[DFT (r2SCAN)] Ag4YCa (Cmmm): L* = 75, colour parameter a* = -3, color parameter b* = -1, CIELAB chroma C* = 3
[DFT (r2SCAN)] Al3Cr (I4/mmm): ρλ along the worst axis = 30.1 ×10⁻¹⁶ Ω m²
[r²SCAN+U] FeYBa2O5 (Cmc2_1): me* (DOS) = 11 m₀, effective density of states in the conduction band at 300 K = 9.4e+20 cm^-3, splitting between the lowest CB and the next like-spin CB = 0.00 eV, hole effective mass mh* = 13 m₀, m*_DOS,h = 12 m₀, effective density of states in the valence band at 300 K = 1.1e+21 cm^-3
[DFT (r2SCAN)] Mn3V2Si (Cmmm): logarithmic volume derivative of the magnetic moment = 1.31, bulk modulus under hydrostatic loading = 105 GPa